## (110)-oriented tungsten with 3.5 × 10¹⁴ chlorine atoms/cm² added to its bare surface, recoil ejection of WCl from the surface, 12.74 eV outward recoil normal to the surface applied to all of WCl including shared ligands, one trajectory, 10 W-W and 2 Cl-W bonds to the surface, W 1.91 Å below the highest atom, A = 0.85 nm², T = 0 K
r2SCAN molecular dynamics results
kinetic energy of the WCl along the normal (at 159.84 fs): 1.72 eV
kinetic energy of the WCl along the normal (at 208.24 fs): 1.07 eV
kinetic energy of the WCl along the normal (at 261.83 fs): 0.81 eV